## Ga4CaLi (P-6m2, no. 187)
DFT-r2SCAN results
worst-axis resistivity scaling figure of merit ρ0 × λ: 19.1 ×10⁻¹⁶ Ω m²

## TiPdP (Pnma)
DFT-r2SCAN results
worst-axis resistivity scaling figure of merit ρ0 × λ: 34.1 ×10⁻¹⁶ Ω m²
current spin polarisation P: 19 %

## Zn2Au2Y2LaSi4 (Immm, no. 71)
DFT-r2SCAN results
worst-axis resistivity scaling figure of merit ρ0 × λ: 23.5 ×10⁻¹⁶ Ω m²

## Pt2V5Ta (P-4m2, no. 115)
DFT-r2SCAN results
worst-axis resistivity scaling figure of merit ρ0 × λ: 17.8 ×10⁻¹⁶ Ω m²